Computed values

Formula & Space group & Case & Theory & Remark & Result \\
\hline
LuScO3 & Pnma & - & DFT (PBEsol) & - & E_form -3.6 eV per atom \\
CuGeO3 & P21/c & (0 1 0) slab, 6.8 Å slab & DFT (r2SCAN) & doubtful: two programs disagree under PBEsol & magnetic moment 0.2 Bohr magnetons per atom \\
Ta4NbFe & C2/m & - & hybrid DFT (HSE06) & - & calculated bandgap 0.0 eV \\
Ti3PdNi2 & P4/mmm & (1 0 1) slab, 10.8 Å slab & DFT (PBEsol) & - & density of electronic states g(E) within roughly 0.2 eV on either side of the Fermi level 1.345 states/eV per atom \\
InGa2Al2P5 & I-4m2 & - & DFT (PBEsol) & - & B0 82 GPa \\
KFeCl4 & P21/c & (0 0 1) slab, 9.7 Å slab & r2SCAN+rVV10 & - & maximum spin magnetic moment on a single atom 3.903 μB \\
MgIrP & P-62m & As substituting for P (next to 3 Ir and 6 Mg), 11.1% As & hybrid DFT (HSE06) & - & density of electronic states g(E) within roughly 0.4 eV on either side of the Fermi level 0.161 states/eV per atom \\
SrCaSi4 & I-4m2 & (1 0 0) slab, 8.6 Å slab & hybrid DFT (HSE06) & - & calculated bandgap 0.0 eV \\
ZnAl2O4 spinel & Fd-3m & Zr substituting for Zn, 1 in 8 & DFT (r2SCAN) & doubtful: the moment doesn't fit the electron count, so bands are partly filled on this k-mesh & cell spin magnetic moment 1.832 μB; maximum spin magnetic moment on a single atom 0.786 μB \\
Zr3NbC2N2 & R-3m & (11-20) surface, 4.8 Å film & HSE12 & doubtful: it includes the strain energy of another functional's geometry & specific surface energy 3.3 J/m2 \\
ScGe3 & Cmcm & (0 0 1) slab, 9.5 Å slab & r2SCAN+SOC & - & workfunction 4.3 eV \\
CaIn6Ga & P4/mmm & neutral point defect V_Ga, 32-atom supercell, elemental reference states & hybrid DFT (HSE06) & doubtful: it includes the strain energy of another functional's geometry & E_f 0.2 eV \\